DFT results

monolayer of WSe2, recoil ejection of Se from the surface, kick 50° from the outward normal at a random open azimuth to the Se atom, which has 3 Se-W bonds to the surface and is outermost, 1.51 nm² cell at 0 K / r2SCAN / mean length of its Se-W bonds to the surface (before the kick) 2.53 Å / Bader charge of the kicked Se (before the kick) -0.50 e / mean Bader charge of the W bonded to it (before the kick) 0.99 e